Calculations on the (Si_C + Al_Si) complex in 4H-carborundum (4H polytype, charge 0, spin 1/2, on the quasi-cubic site of C and the quasi-cubic site of Si, about C3v symmetry, nucleus: Al with 3 C at 1.93 Å and 1 Si at 2.36 Å, part of the defect, 2.36 Å from the atom with the most spin) with PBEsol on HSE06 geometries (remark: the isotropic part lacks core polarization) yield an isotropic component of the aluminum-27 hyperfine interaction of 0.08 MHz and an axial part b of the aluminum-27 hyperfine interaction (A∥ = A_iso + 2b) of 15.2 MHz.

Calculations on Cl abstraction from adsorbed SiCl₃N(C(CH₃)(NCH(CH₃)₂))(CH(CH₃)₂) to give adsorbed SiCl₂N(C(CH₃)(NCH(CH₃)₂))(CH(CH₃)₂) and adsorbed Cl on the Ni/Si-terminated NiSi(010) surface (axes b < a < c) with harmonic transition-state theory on optB88-vdW//rev-vdW-DF2 (remark: the same calculation in rev-vdW-DF2 missed its lab check on barriers) yield a log10 of the reverse rate constant in s⁻¹ at 300 °C, per site at unit coverages of -4.6 and a log10 of the reaction probability per incident gas molecule at 300 °C of -0.6.

Calculations on gas-phase ligand exchange between MoHCl₃ and AlH₃ to form MoH₂Cl₂ and AlH₂Cl with ωB97M-V//ωB97X-D3(BJ) (remark: not checked against measurements) yield a ΔH_r(T = 298 K) of -26.6 kJ/mol, a Gibbs free energy change for the reaction at 100 °C and 1 bar of -34.4 kJ/mol, a Gibbs free energy change for the reaction at 200 °C and 1 bar of -36.9 kJ/mol, a Gibbs free energy change for the reaction at 300 °C and 1 bar of -39.5 kJ/mol and a Gibbs free energy change for the reaction at 400 °C and 1 bar of -42.2 kJ/mol.

Calculations on Zn in place of one Cu atom 3.6 Å below the Cu(100) surface with RPBE on rescaled rev-vdW-DF2 geometries (remark: the same calculation in rev-vdW-DF2 missed its lab check on pure metals) yield an E_f(Zn_Cu) with respect to solid Zn and Cu of -0.23 eV and a segregation energy relative to the equivalent site 5.4 Å below the surface (negative if this site is favored) of 0.00 eV.

With rev-vdW-DF2, we obtain for the reaction Rh(CH2CHCHCH2)(Cp)* → Rh(CH2CHCHCH)(Cp)* + H* on Rh(111) precovered with 1.9 (Cp) per nm² (in-plane cell area 1.57 nm²) a stretched C-H bond length in the TS geometry (bond breaking) of 1.54 angstrom, a magnitude of the imaginary frequency at the transition state in the rigid-slab approximation of 768 cm^-1, a transition-state net Bader charge of the adsorbate of -0.32 e and a zero-point energy correction to the forward activation energy of -0.18 eV.

With r2SCAN, we obtain for one impact of a neutral 25 eV Kr atom on H/Si(100)-(2×1) (two H per dimer, one on each atom) (incident along the surface normal, on a trajectory passing 1.92 Å from the Si atom 1.2 Å below the top and 0.14 Å from the Si atom 2.5 Å below the top, substrate at 0 K, at the moment of maximum force on the projectile) (remark: not checked against measurements; one trajectory, not a mean) a potential energy V (zero for the slab at rest with the projectile far away) of 11.13 eV.

With PBEsol on HSE06 geometries, we obtain for the (Y_Zr + C_O) complex in monoclinic zirconium oxide (charge 0, spin 1/2, on the O site with 3 Zr at a mean 2.09 Å, about C1 symmetry, nucleus: Zr with 6 O at 2.09 to 2.31 Å and 1 C at 2.25 Å, 2.25 Å from the atom with the most spin) a ⁹¹Zr nuclear quadrupole coupling constant (NQCC) of -28.3 MHz and a spin-up minus spin-down electron count in the atom's Voronoi cell of 0.025 electrons.

Calculations on SiGe (F-43m) with Mn replacing 3.12% of the Ge atoms (7.3×10²⁰ cm⁻³) (ordered alloy, periodically repeated neutral dopants, lattice constants fixed at the undoped r2SCAN values, no SOC) with r2SCAN (remark: not checked against measurements; its carriers are neither clearly free nor bound; the valence band edge is ill-defined) yield a change in energy with doping of the lowest level split from the top of the valence band, for majority spin of -0.401 eV, a spectral weight (SW) of the lowest-energy majority-spin level arising from VBM splitting of 47 %, a ΔE on doping, 2nd-lowest split VBM level (majority spin) of 0.604 eV and a share of the valence-band-edge spectral weight in its second-lowest split component (majority spin) of 50 %.

With LAK on r²SCAN geometries, we obtain for a Ga atom (bonded to 4 O; 3.76 Å from the defect) at an O vacancy holding one H (charge -1; as H on metal; the missing O was bonded to 3 Ga; nearest metals Ga at 1.4 Å, Ga at 1.9 Å, Ga at 2.0 Å, Ga at 3.2 Å and Ga at 3.5 Å) in amorphous In-Ga oxide (In:Ga = 1:5) (remark: such values missed their lab check; a learned potential made the glass; metals trap two of the electrons, and in HSE06 such forms are almost never as stable as charge +1) a ⁷¹Ga quadrupole coupling constant (C_Q) of 29.9 MHz.

Calculations on the band of the Ru-O stretch of O bonded to Mo and Ru (mixed with the Mo-Cl stretch of Cl bonded to Mo; one mode per cell) at the reacting site after the step MoO2Cl2 → MoOCl2* + O* on clean (0001) surface of ruthenium (in-plane cell area of 1.0 nm²) with PBEsol (remark: the product may have lower forms) yield an average length of the bonds undergoing the stretching vibration of 2.075 angstrom.

Calculations on Mg_Ga in corundum-type gallia (q = +1, n_def = 1 × 10²⁰ cm⁻³, no scattering by free carriers) with HSE06 (partly with r²SCAN force constants) + T-matrix and Boltzmann transport (remark: the same calculation in r2SCAN missed its lab check on dopants that give free carriers; the defect's scattering is probably a little low) yield an average defect scattering rate of 1.5 THz phonons from the force-constant difference alone of 2.7 ns⁻¹, an average defect scattering rate of 2 THz phonons from the force-constant difference alone of 9.3 ns⁻¹, an average defect scattering rate of 3 THz phonons from the force-constant difference alone of 78 ns⁻¹, an average defect scattering rate of 4 THz phonons from the force-constant difference alone of 110 ns⁻¹, an average defect scattering rate of 6 THz phonons from the force-constant difference alone of 100 ns⁻¹ and an average defect scattering rate of 8 THz phonons from the force-constant difference alone of 140 ns⁻¹.

Calculations on SiH₄* → SiH₃* + H* on the Si-terminated TaSi₂(101̄2) surface with 7.9 CH₃/nm² preadsorbed (in-plane cell area 1.53 nm²) with harmonic transition-state theory on r²SCAN+rVV10//rev-vdW-DF2 (remark: the same calculation in rev-vdW-DF2 missed its lab check on clean surfaces' barriers; the surface itself rearranges; the layer rearranges into a higher form than its reference, and a lower one may exist; it may split as it lands; the layer has a lower arrangement that the search missed) yield a base-10 logarithm of the forward reaction rate constant in s⁻¹ at 200 °C of 10.5, a base-10 logarithm of the forward reaction rate constant in s⁻¹ at 300 °C of 11.0 and a base-10 logarithm of the forward reaction rate constant in s⁻¹ at 400 °C of 11.4.

With r²SCAN+rVV10, we obtain for a surface O atom (bonded to 3 Hf, and to Zr of the adsorbate; 0.4 Å below the adsorbate-free surface's top heavy atom) beside intact adsorbed Zr(NMe2)4 on pristine (1̄11) facet of m-HfO₂ (adsorbate coverage of 0.76 per nm²) an O-Hf bond length (min) of 2.16 angstrom, a maximum bond distance r_max(O–Hf) of 2.35 angstrom and an O–Zr bond length to the adsorbate of 2.42 angstrom.

With LAK on r²SCAN geometries, we obtain for an O atom (bonded to 3 Ga; 3.26 Å from the defect) at interstitial H (charge +1; as a hydroxyl; nearest metals Ga at 2.5 Å, Zn at 2.5 Å, Zn at 2.6 Å, In at 2.8 Å and Ga at 3.0 Å) in amorphous In-Ga-Zn oxide (In:Ga:Zn = 1:2:1) (remark: such values missed their lab check; a learned potential made the glass) a ¹⁷O C_Q of 6.00 MHz.

Calculations on Cu(CH3N(CH2)CH2CH(CH3)O)(dmap) adsorbed on Al/Cu-terminated θ-CuAl2(101) (dmap: 1-dimethylamino-2-propoxide) with rev-vdW-DF2 (remark: the surface itself rearranges; some starts fell apart, so it may be short-lived) yield a Bader charge on the adsorbate (net) of -2.11 e, a ΔΦ (after minus before adsorption) at one adsorbate per 1.88 nm² of -1.14 eV and a largest harmonic frequency of the adsorbed species of 3066 cm^-1.

Calculations on the reaction O-H* + Si2Cl6 → O-Si(SiCl3)Cl2* + HCl (first ligand exchange; SiCl3 = trichlorosilyl) on low-quartz SiO₂(0001) with 9.7 geminal silanols per nm² (A = 1.44 nm² per surface cell) with RPBE//r²SCAN+rVV10 (remark: not checked against measurements) yield an E_ads before reaction (negative = bound) of 0.47 eV, an overall reaction energy, from separated reactants to separated products of 0.78 eV, a reaction energy ΔE, separated reactants → separated products, at the most favorable site found of 0.57 eV, a ΔE_rxn from the separated reactants to the adsorbed products, prior to desorption of 0.81 eV and an E_des of the gaseous product of -0.03 eV.

Calculations on the (Sb_Sn + Ga_Sn) complex in cassiterite (stannic oxide) (charge +1, spin 1/2, about Cs symmetry, nucleus: Sn with 6 O at 2.03 to 2.21 Å, 2.21 Å from the atom with the most spin) with PBEsol on HSE06 geometries (remark: the isotropic part lacks core polarization) yield a Fermi contact term of the ¹¹⁹Sn hyperfine interaction of 134 MHz and an A_dip(¹¹⁹Sn) (A∥ = A_iso + 2A_dip) of 3.74 MHz.

With r²SCAN+rVV10, we obtain for antipolar orthorhombic Pbca HfO₂ with cation fractions of 3.12% calcium and 6.25% tantalum (σ = 0, single SQS configuration, Hf₂₉Ta₂CaO₆₄) (remark: not checked against measurements) an energy relative to the polar orthorhombic Pca2_1 phase of -19.7 meV per formula unit.

With HSE06, we obtain for the (Hf_Al + C_N) complex in 2H-aluminium nitride (charge +1, spin 1/2, about C3v symmetry, nucleus: Hf with 3 N at 2.02 to 2.03 Å and 1 C at 2.09 Å, part of the defect, 2.09 Å from the atom with the most spin) (remark: the isotropic part lacks core polarization) a smallest-magnitude principal value of the ¹⁷⁷Hf hyperfine tensor of 344 MHz, a hafnium-177 hyperfine interaction tensor eigenvalue with the middle absolute value of 344 MHz and a ¹⁷⁷Hf principal hyperfine coupling constant (largest in magnitude) of 413 MHz.

Calculations on gaseous IrOCp with ωB97X-D3(BJ) yield an electric dipole magnitude of 5.44 D.

With RPBE//rev-vdW-DF2, we obtain for the reaction SiCl* → Cl* + Si* on Si-terminated tetragonal WSi2(112) precovered with 12.1 O per nm² (1.24 nm² cell) (remark: not checked against measurements; the surface itself rearranges; the layer rearranges into a higher form than its reference, and a lower one may exist; an adsorbed state may be short-lived; may include a further rebuilding of the surface; the products may have a lower form, or attract) a reaction energy at infinite separation of the adsorbed species of -0.09 eV.

Calculations on a (001)-oriented ferroelectric KNbO₃ film (P4mm) sandwiched between short-circuited cobalt-terminated CoAl(001) electrodes (thickness 16 cation planes, NbO₂ at the lower interface and KO at the upper, CsCl-type CoAl electrodes at the film's in-plane lattice constant, abrupt interfaces, one domain, P↑ pointing at the top interface) with r²SCAN+rVV10 (remark: not checked against measurements; carriers spilled into the film in r2SCAN+rVV10, so barriers and fields reflect a pinned band edge, not the interface) yield a polarisation along the film normal at mid-thickness as a proportion of its bulk value of 81 %.

With HSE06 on r²SCAN geometries, we obtain for a Ga atom (bonded to 4 O; 3.32 Å from the defect) at an O vacancy holding one H (charge +1; as H on metal; the missing O was bonded to 4 Zn; nearest metals Zn at 2.0 Å, Zn at 2.0 Å, Zn at 2.9 Å, Zn at 2.9 Å and Zn at 3.3 Å) in amorphous phase of In-Ga-Zn-O with 1:3:6 cation stoichiometry (remark: such values missed their lab check; a learned potential made the glass) a ⁷¹Ga quadrupole coupling constant (C_Q) of 18.3 MHz.

With G0W0@ωB97X-D3(BJ)//ωB97X-D3(BJ), we obtain for gaseous Sc(OAc)3 (name: tris(acetato)scandium) (remark: not checked against measurements) an ionisation energy of occupied level 13, counted from the highest, degenerate levels grouped of 30.4 eV, an ionisation energy of occupied level 14, counted from the highest, degenerate levels grouped of 33.3 eV and an ionisation energy of occupied level 15, counted from the highest, degenerate levels grouped of 39.6 eV.

Calculations on the reaction of In(CH₃O)₂(CH₃) with CH₃OH to form In(CH₃O)₃ and CH₄ in the gas phase with CCSD(T)//ωB97X-D3(BJ) yield a ΔH_r(T = 298 K) of -25.9 kJ/mol.

Calculations on the gas-phase ion-pair formation e⁻ + InCpCl2 → InCl2⁻ + Cp⁺ + e⁻ with CCSD(T)//ωB97X-D3(BJ) (remark: not checked against measurements) yield a thermochemical threshold at 0 K of 7.32 eV.

With PBEsol, we obtain for InAs (space group F-43m) (in compression along [100], other stresses relaxed) (remark: not checked against measurements) an ideal compressive strength σ_c (first local maximum in true stress) of 4.63 GPa and an engineering compressive strain at the ideal compressive strength of 20 %.

With r²SCAN+rVV10 on rev-vdW-DF2 geometries, we obtain for an ordered monolayer of the carboxylic acid C5H10O2 (R-COOH → RCOO* + ½ H2, R = butyl) on bare RuAl(110) (3.19 molecules per nm², 2 per cell) (remark: not checked against measurements; r2SCAN+rVV10's magnetism here may be an artefact) a ΔE_rxn per molecule (vs uncoated surface + gas, negative if favourable) of -1.70 eV and a Φ_bare of 4.81 eV.

With r²SCAN+rVV10, we obtain for Al-doped tetragonal (P42/nmc) ZrO₂ with Al on 12.5% of cation sites and compensating vacancies on 3.12% of O sites (in-plane lattice fixed to the polar phase's (001) plane at +2% biaxial strain, most stable orientation of this phase, one Zr₂₈Al₄O₆₂ special quasirandom structure) (remark: the tetragonal cell is distorted, and is tetragonal only on average) an average Born effective charge of Al of 3.14 e, an average Born effective charge of Zr of 5.23 e and an average Born effective charge of O of -2.56 e.

Calculations on the reaction Hf* + 4 F* + DME(g) → Hf vacancy + HfF4(DME)(g) (DME = 1,2-dimethoxyethane) at a top Hf atom (originally bonded to 6 F; already out on the surface, 6.3 Å from its lattice site) on fluorine-terminated m-HfO₂(1̄11) with a F surface density of 18.3 nm⁻² (1.31 nm² supercell with the surface rebuilt) with RPBE//r²SCAN+rVV10 (remark: not checked against measurements; the surface has many rebuilt forms, and lower ones may exist; the surface is metastable, as it has a lower form) yield an overall ΔE per removed atom of 0.41 eV.

Calculations on an O atom (bonded to 3 Ga; 2.49 Å from the defect) at interstitial H (charge -1; as H on metal; nearest metals Ga at 1.7 Å, In at 2.2 Å, Ga at 2.8 Å, Zn at 2.9 Å and In at 3.0 Å) in amorphous phase of In-Ga-Zn-O with 2:3:1 cation stoichiometry with LAK on r²SCAN geometries (remark: such values missed their lab check; a learned potential made the glass; usually not the lowest form at this charge; includes a lasting rearrangement of the glass) yield a ¹⁷O C_Q of 4.82 MHz.

With r2SCAN, we obtain for cubic cobalt monoaluminide (CoAl) (space group #221) (biaxial tension, ε_xx = ε_yy, σ_zz = 0, z ⊥ (111)) (remark: run without spin, though a magnetic state lies lower at the highest stress) a volumetric strain under a biaxial strain of 0.8% of 1.3 %, a volumetric strain under a biaxial strain of 2% of 3.2 %, a volumetric strain under a biaxial strain of 4% of 6.6 %, a volumetric strain under a biaxial strain of 6% of 10.2 %, a volumetric strain under a biaxial strain of 8% of 13.9 % and a volumetric strain under a biaxial strain of 10% of 17.7 %.